Computed values

tetragonal In2Sr3O5Br2 (#139) was studied in r2SCAN+rVV10 shifted to the HSE06 gap, where its long-wavelength refractive index equals 1.92, its high-frequency dielectric constant ε_∞ equals 3.68, its real refractive index (589 nm) equals 1.96, its long-wavelength Δn equals 0.005, its birefringence Δn at 589 nm equals 0.007 and its V_d equals 32.
Within r2SCAN shifted to the HSE06 gap+SOC, monoclinic hafnium pentatelluride (HfTe5) (#8) is found to have a long-wavelength refractive index of 4.97, a high-frequency dielectric constant ε_∞ of 24.7, a real refractive index (589 nm) of 3.45, a long-wavelength Δn of 2.671, a birefringence Δn at 589 nm of 0.379 and a direct absorption onset at α = 1 μm⁻¹ of 0.62 eV.
Within r2SCAN shifted to the HSE06 gap, orthorhombic zinc tellurite (ZnTeO3) (#62) is found to have a long-wavelength refractive index of 2.01, a high-frequency dielectric constant ε_∞ of 4.02, a real refractive index (589 nm) of 2.05, a long-wavelength Δn of 0.078, a birefringence Δn at 589 nm of 0.085 and a V_d of 29.
Within r2SCAN+rVV10 shifted to the HSE06 gap, orthorhombic TiAlBa2Te5 (#36) is found to have a long-wavelength refractive index of 2.67, a high-frequency dielectric constant ε_∞ of 7.14, a real refractive index (589 nm) of 2.89, a long-wavelength Δn of 0.116, a birefringence Δn at 589 nm of 0.178 and a direct absorption onset at α = 1 μm⁻¹ of 1.72 eV.
Within r2SCAN shifted to the HSE06 gap, cubic Be3ZnSe4 (#215) is found to have a long-wavelength refractive index of 2.39, a high-frequency dielectric constant ε_∞ of 5.70, a real refractive index (589 nm) of 2.48, a V_d of 21, a direct absorption onset at α = 1 μm⁻¹ of 3.99 eV and a calculated absorption onset energy minus bandgap of 0.43 eV.
trigonal NaTlB2F8 (#147) was studied in r2SCAN shifted to the HSE06 gap, where its long-wavelength refractive index equals 1.43, its high-frequency dielectric constant ε_∞ equals 2.04, its real refractive index (589 nm) equals 1.44, its long-wavelength Δn equals 0.002, its birefringence Δn at 589 nm equals 0.002 and its V_d equals 58.
Within r2SCAN shifted to the HSE06 gap, cubic W5Sr3N12 (#230) is found to have a long-wavelength refractive index of 3.29, a high-frequency dielectric constant ε_∞ of 10.8, a real refractive index (589 nm) of 4.98, a direct absorption onset at α = 1 μm⁻¹ of 1.90 eV, a calculated absorption onset energy minus bandgap of 0.21 eV and a direct absorption onset at α = 10 μm⁻¹ of 2.04 eV.
FrLi2P (Pmmn) was studied in r2SCAN+rVV10 shifted to the HSE06 gap, where its long-wavelength refractive index equals 2.46, its high-frequency dielectric constant ε_∞ equals 6.07, its real refractive index (589 nm) equals 2.90, its long-wavelength Δn equals 0.242, its birefringence Δn at 589 nm equals 0.554 and its direct absorption onset at α = 1 μm⁻¹ equals 1.70 eV.
Within r2SCAN shifted to the HSE06 gap, cubic Cr4FeCuSe4S4 (#216) is found to have a long-wavelength refractive index of 3.41, a high-frequency dielectric constant ε_∞ of 11.7, a real refractive index (589 nm) of 2.88, a direct absorption onset at α = 1 μm⁻¹ of 1.54 eV, a calculated absorption onset energy minus bandgap of 0.62 eV and a direct absorption onset at α = 10 μm⁻¹ of 1.64 eV.
Within r2SCAN+U shifted to the HSE06 gap, Na3CrCl6 (P-31c) is found to have a long-wavelength refractive index of 1.68, a high-frequency dielectric constant ε_∞ of 2.83, a real refractive index (589 nm) of 1.72, a long-wavelength Δn of 0.009, a birefringence Δn at 589 nm of 0.011 and a V_d of 28.
orthorhombic Ti3GeO8 (#21) was studied in r2SCAN shifted to the HSE06 gap, where its long-wavelength refractive index equals 2.20, its high-frequency dielectric constant ε_∞ equals 4.83, its real refractive index (589 nm) equals 2.28, its long-wavelength Δn equals 0.012, its birefringence Δn at 589 nm equals 0.010 and its V_d equals 21.
N2O3 (P212121) was studied in r2SCAN+rVV10 shifted to the HSE06 gap, where its long-wavelength refractive index equals 1.85, its high-frequency dielectric constant ε_∞ equals 3.44, its real refractive index (589 nm) equals 1.99, its long-wavelength Δn equals 0.175, its birefringence Δn at 589 nm equals 0.277 and its V_d equals 5.4.
Within r2SCAN+rVV10 shifted to the HSE06 gap, monoclinic Bi2PrK3Se6 (#12) is found to have a long-wavelength refractive index of 2.71, a high-frequency dielectric constant ε_∞ of 7.35, a real refractive index (589 nm) of 3.04, a long-wavelength Δn of 0.244, a birefringence Δn at 589 nm of 0.384 and a direct absorption onset at α = 1 μm⁻¹ of 2.99 eV.
CoFe3(PO4)4 (Pm) was studied in r2SCAN+U shifted to the HSE06 gap, where its long-wavelength refractive index equals 1.88, its high-frequency dielectric constant ε_∞ equals 3.53, its real refractive index (589 nm) equals 1.96, its long-wavelength Δn equals 0.136, its birefringence Δn at 589 nm equals 0.184 and its V_d equals 12.
When TiBi12O20 (I23) is measured, the refractive index is 2.7 (single crystal). sillenite TiBi12O20 was studied in r2SCAN shifted to the HSE06 gap, where its long-wavelength refractive index equals 2.33, its high-frequency dielectric constant ε_∞ equals 5.44, its real refractive index (589 nm) equals 2.43, its V_d equals 19, its direct absorption onset at α = 1 μm⁻¹ equals 3.95 eV and its calculated absorption onset energy minus bandgap equals 0.43 eV.
Rb3AlCl6 (P21/c) was studied in r2SCAN+rVV10 shifted to the HSE06 gap, where its long-wavelength refractive index equals 1.62, its high-frequency dielectric constant ε_∞ equals 2.63, its real refractive index (589 nm) equals 1.64, its long-wavelength Δn equals 0.003, its birefringence Δn at 589 nm equals 0.003 and its V_d equals 51.